Task: estimate the optB88-vdW result for the (010) face of orthorhombic CuNbSn (No. 62) (5.8 Å thin film) (remark: doubtful: it includes the strain energy of another functional's geometry).
Answer: surface energy 1.6 J/m2

Task: estimate the DFT (r2SCAN) result for monoclinic BrCl3CsH2Rb (No. 5).
Answer: formation energy -1.4 eV/atom

Task: estimate the hybrid DFT (HSE06) result for the (0001) face of hexagonal AcAt3 (No. 176) (7.4 Å thin film).
Answer: surface energy 0.2 J/m2

Task: estimate the r2SCAN+D3(BJ)-ATM result for Sr2PdZn (R3m).
Answer: density of states within about 0.4 eV of the Fermi level 0.613 states/eV per atom

Q: What does DFT-PBEsol give for LaAlO3 (Imma)?
A: The formation energy is -3.4 eV/atom.
When La2Al2O6 (R-3c) is measured, the formation enthalpy is -3588 kJ/mol, or -3.7185 eV/atom (298 K).

Task: estimate the DFT (r2SCAN) result for sulfur-site antimony (Sb_S) in tetragonal AgCu2S4Ti (No. 121) (site fraction 1/16).
Answer: substitution energy 1.6 eV

Q: What does hybrid DFT (HSE06) give for neutral boron in an interstitial position (B_i) in triclinic C7Ta6W (No. 2) (42-atom simulation cell)?
A: The density of states within about 0.4 eV of the Fermi level is 0.265 states/eV per atom.

Task: estimate the DFT-PBEsol result for the (110) surface of FeCo2Ni (P4mm) (7.0 Å film).
Answer: surface energy 2.9 J/m2

Task: estimate the r2SCAN+SOC result for the (11-20) surface of HfNbCSn (P-3m1) (4.9 Å film).
Answer: work function 3.6 eV

Task: estimate the hybrid DFT (HSE06) result for aluminum-site palladium (Pd_Al) in 211 MAX phase AlCNb2 (site fraction 1/8) (remark: doubtful).
Answer: substitution energy 0.7 eV

Task: estimate the DFT-PBEsol result for a (11-20) film of C4VWZr2 (about 8 Å thick, with tantalum in place of the outermost zirconium).
Answer: mean distance to the nearest neighbour 2.068 Å and height between the outermost atoms 6.510 Å

Q: What does DFT (r2SCAN) give for the (010) face of orthorhombic B3C2Gd2 (No. 65) (6.8 Å thin film)?
A: The net magnetic moment is 2.1 μB/atom.

Q: What does DFT (r2SCAN) give for the (100) face of monoclinic Ba4I5P (No. 12) (10.1 Å thin film)?
A: The electron affinity is 2.7 eV.

Task: estimate the BEEF-vdW result for orthorhombic Ir2Mo3Ni (No. 38).
Answer: density of states within about 0.4 eV of the Fermi level 0.862 states/eV per atom

Task: estimate the BEEF-vdW result for YSc3Pt4Ag4 (Cm) (remark: doubtful: it includes the strain energy of another functional's geometry).
Answer: formation energy -0.7 eV/atom

Q: What does DFT (r2SCAN) give for a neutral vacant titanium site (Va_Ti) (12-fold site) in hexagonal BP2Ti6 (No. 189) (27-atom simulation cell)?
A: The mean outward shift of the defect site's first shell of neighbours is -0.008 Å and the largest shift of a host atom is 0.053 Å.

Task: estimate the PBEsol+DMFT result for IrNiSe4 (C2/m).
Answer: largest lasting moment of a d shell in the paramagnet 0.053 μB, largest instantaneous moment of a d shell 1.082 μB and mass enhancement of the quasiparticles 1.053

Q: What does HISS give for the (0001) surface of Fe3Ni (R-3m) (5.7 Å film)?
A: The density of states within about 0.2 eV of the Fermi level is 0.100 states/eV per atom, the spin polarisation near the Fermi level is 65.36 % and the largest spin moment on one atom is 3.336 μB.

Q: What does DFT-PBEsol give for monoclinic Ge2Si2Y3 (No. 12)?
A: The density of states within about 0.2 eV of the Fermi level is 0.431 states/eV per atom, the shear modulus (Hill average) is 55.30 GPa, the Young's modulus (Hill average) is 137.6 GPa, the Poisson's ratio (Hill average) is 0.244, the longitudinal speed of sound in a polycrystal is 5.501 km/s and the transverse speed of sound in a polycrystal is 3.200 km/s.

Q: What does hybrid DFT (HSE06) give for orthorhombic AlRbS2 (No. 40)?
A: The formation energy is -1.4 eV/atom.

Task: estimate the hybrid DFT (HSE06) result for cobalt-site copper (Cu_Co) in monoclinic CoMg2RuSb2 (No. 15) (site fraction 1/4) (remark: doubtful: it includes the strain energy of another functional's geometry).
Answer: substitution energy -0.9 eV

Q: What does r2SCAN+D3(BJ) give for a sheet of monoclinic HfSe4V (No. 11) (1 layer thick)?
A: The cleavage energy is 0.4 J/m2.

Task: estimate the DFT (r2SCAN) result for rhombohedral In2Te3 (diindium tritelluride) (No. 167).
Answer: formation energy -0.3 eV/atom
In experiments on In2Te3 (F-43m), the formation enthalpy is -192 kJ/mol.

Q: What does hybrid DFT (HSE06) give for a (100) film of TiPd (about 11 Å thick, with Au for the outermost Pd)?
A: The calculated band gap is 0.0 eV.